{"formula": "NbS2", "sg": "Pa-3", "xc": "MACE-MPA-0 (machine-learned potential)", "remark": "doubtful: it includes the strain energy of another functional's geometry", "E_f [eV/atom]": -0.59, "lab value": "NbS2 (phase not stated): formation enthalpy -356 kJ/mol (298.15 K)"}